Simulation summary

| compound | symmetry | system | functional | remark | result | experiment |
|---|---|---|---|---|---|---|
| orthorhombic Sc7As2Te2 | Imm2 | V_Te^0 defect (7-fold site), 33-atom simulation cell | DFT-PBEsol | doubtful: the average over energy may be far from the value at the Fermi level itself, and can even change the other way | density of states within about 0.4 eV of the Fermi energy 1.075 states/eV per atom | - |
| monoclinic tin platinum sulfide (Sn3Pt2S10) | C2/m | As_S defect (site 1 of 5), substituted fraction x = 1/30 | DFT (LDA) | doubtful | M_tot per cell 0.372 μB; maximum atom-resolved spin moment 0.067 μB | - |
| tetragonal CaNiPN | P4/nmm | - | DFT (LDA) | doubtful: it includes the strain energy of another functional's geometry | ΔEf -1.19 eV atom⁻¹ | - |
| zincblende ScN | - | - | HSE06+BSE | - | ground-state direct-exciton binding energy 0.437 eV; lowest bright exciton energy 3.292 eV; BSE refractive index at 589 nm 2.642 | ScN (Fm-3m): refractive index 2.46 |
| VTaNbC3 | P3m1 | Hf substituting for V (site 1 of 2), 16.7% Hf | HSEsol | - | density of states within about 0.4 eV of the Fermi energy 0.310 states/eV per atom | - |
| triclinic P2S7 | P-1 | - | TPSSh | - | calculated largest energy gap near the Fermi level 2.778 eV; calculated HOMO-LUMO energy gap ΔEHL 2.778 eV | - |
| α-TeO2 | P4_12_12 | Mo_Te defect, with 12.5% molybdenum | hybrid DFT (HSE06) | - | unit-cell parameter a 4.953 angstrom; c lattice constant 7.210 angstrom; mean distance between the dopant and its 4 nearest neighbours 1.974 angstrom; change in average atomic volume -4.114 % | - |
| orthorhombic hafnium zirconium nitride (HfZr2N) | Cmc2_1 | (100)-oriented surface, 8.0 Å thick layer | rev-vdW-DF2 | doubtful: it includes the strain energy of another functional's geometry | surface energy per unit area 2.30 J/m2 | - |
| In3GaN4 | Cm | neutral N vacancy (site 3 of 8), 32-atom cell | hybrid DFT (HSE06) | - | calculated largest energy gap near the Fermi level 1.653 eV; calculated HOMO-LUMO energy gap ΔEHL 0.000 eV | - |
| tetragonal ordered Ta1.5Nb0.5Mn(110) | P4/mmm | 8.7 Å thick layer | hybrid DFT (HSE06) | doubtful: it includes the strain energy of another functional's geometry | surface energy per unit area 3.12 J/m2 | - |
| orthorhombic Nb3GeC | Cmcm | - | PET-OMat-S (machine-learned potential) | - | cell volume per atom 15.0 A^3/atom | - |
| orthorhombic barium calcium silicide (BaCaSi) | Pnma | (100)-oriented surface, 12.7 Å thick layer | hybrid DFT (HSE06) | doubtful: the gap is so narrow that the bands may be crossed or inverted | calculated direct band gap 0.241 eV | - |
| tetragonal intermetallic HfPd2Au | P4/mmm | - | BLYP | - | density of states within about 0.2 eV of the Fermi energy 0.346 states/eV per atom; average Fermi velocity 5.959 10⁵ m/s | - |
| monoclinic zirconium gallium germanide (Zr4GaGe7) | C2 | Hf_Zr defect (next to 10 Ge), substituted fraction x = 1/16 | hybrid DFT (HSE06) | - | density of states within about 0.4 eV of the Fermi energy 0.195 states/eV per atom | - |
| orthorhombic aluminum gallium bismuth oxide (AlGaBi2O8) | Immm | - | hybrid DFT (HSE06) | - | electron band mass 0.18 m0 | - |
| orthorhombic zinc titanium oxide (ZnTiO3) | Cmc2_1 | - | DFT (r2SCAN) | - | ΔEf -2.60 eV atom⁻¹ | ZnTiO3 (R-3): formation enthalpy -309.1 kcal/mol, or -2.681 eV/atom (298 K) |
| tetragonal calcium zirconium iron silicide (CaZrFe4Si4) | P4/mmm | V_Zr^0 defect, 40-atom supercell, elemental reference states | DFT-PBEsol | - | formation enthalpy 5.03 eV | - |
| KGeF2Cl | P21/m | neutral K interstitial, 40-atom cell, from the pure elements | DFT (LDA) | doubtful: it includes the strain energy of another functional's geometry | formation enthalpy -0.60 eV | - |
| tetragonal intermetallic Ta8Sn(100) | I4/mmm | 14.7 Å thick layer | hybrid DFT (HSE06) | - | density of states within about 0.2 eV of the Fermi energy 0.730 states/eV per atom | - |
| tetragonal intermetallic Ba2LaAu(110) | P4mm | 8.3 Å thick layer | HSEsol+SOC | doubtful: it includes the strain energy of another functional's geometry | surface energy per unit area 0.47 J/m2 | - |
| Ba4Si5Ge3 | R3 | - | PET-OMAD-S (machine-learned potential) | - | ΔEf -0.45 eV atom⁻¹ | - |
| Hf3PtS4Te4 | P2/m | sheet, 2 layers | HSE03 | - | work function Φ 4.93 eV | - |
| tetragonal hafnium telluride (Hf5Te4) | I4/m | Ba_Hf defect (12-fold site), substituted fraction x = 1/15 | HSE12 | - | density of states within about 0.4 eV of the Fermi energy 0.429 states/eV per atom | - |
| Ni2SeS3 | P-3m1 | sheet, 2 layers | DFT (r2SCAN) | - | density of states within about 0.2 eV of the Fermi energy 0.403 states/eV per atom | - |